According to HSE06+D3, MgBrCl (No. 10) has a net spin moment of 0.00 μ_B/atom.
At the r²SCAN level, ScPtSn (No. 189) shows a net spin moment of 0.00 μ_B/atom.
At the r²SCAN level, BeSi2N2Br4 (No. 4) shows a net spin moment of 0.00 μ_B/atom.
At the PBE level, LuTa4B5 (No. 74) shows a net spin moment of 0.00 μ_B/atom.
At the r²SCAN level, V4Co11Si5 (No. 87) shows a net spin moment of 0.75 μ_B/atom.
According to HSEsol, LuScCl3 (No. 12) has a net spin moment of 0.00 μ_B/atom.
At the r²SCAN level, BaCuFeSe3 (No. 20) shows a net spin moment of 0.00 μ_B/atom.
According to PBE, BaMg2 (No. 141) has a net spin moment of 0.00 μ_B/atom.
According to r2SCAN+rVV10, AsTeI (No. 156) has a net spin moment of 0.00 μ_B/atom.
At the r²SCAN level, Cs2ZnSiTe4 (No. 21) shows a net spin moment of 0.00 μ_B/atom.
According to r²SCAN, Cs2RhTlH6 (No. 225) has a net spin moment of 0.00 μ_B/atom.
At the r²SCAN level, LuCuGaO4 (No. 160) shows a net spin moment of 0.00 μ_B/atom.